Computed values

Formula; System; Theory; Remark; Initial-state Zn 1s binding-energy shift (relative to its element's mean in the defect-free film) [eV]; Initial-state Zn 1s binding-energy shift (relative to the same atom without the defect) [eV]
amorphous-phase InGaZnO4; "Zn atom (bonded to 4 O; 3.94 Å from the defect) at an O vacancy holding two H (charge 0; as two H on metals; the missing O was bonded to 1 In, 1 Ga and 1 Zn; nearest metals Ga at 1.9 Å, Zn at 2.3 Å, In at 2.5 Å, Ga at 2.8 Å and Ga at 3.1 Å)"; r²SCAN; "not checked against measurements; a learned potential made the glass; includes a lasting rearrangement of the glass; with the core hole its sign may differ"; 0.04; -0.09
amorphous indium zinc oxide with an atomic In:Zn ratio of 1:3; "Zn atom (bonded to 4 O; 3.26 Å from the defect) at an O vacancy (charge 0; the missing O was bonded to 4 Zn; nearest metals Zn at 1.5 Å, Zn at 1.9 Å, Zn at 2.2 Å, Zn at 2.3 Å and Zn at 3.3 Å)"; r²SCAN; "not checked against measurements; a learned potential made the glass; includes a lasting rearrangement of the glass; with the core hole its sign may differ"; -0.33; -0.03
a-In–Ga–Zn–O with cation ratio In:Ga:Zn = 5:1:6; "Zn atom (bonded to 4 O; 3.79 Å from the defect) at an O vacancy holding one H (charge -1; as H on metal; the missing O was bonded to 3 In; nearest metals In at 1.9 Å, In at 2.2 Å, In at 2.4 Å, In at 2.5 Å and Ga at 3.6 Å)"; r²SCAN; "not checked against measurements; a learned potential made the glass; it may ionize in a larger cell; metals trap two of the electrons, and in HSE06 such forms are almost never as stable as charge +1; includes a lasting rearrangement of the glass; without the cell's charged background, about 0.2 eV higher per unit of positive charge; with the core hole its sign may differ"; -0.23; -0.22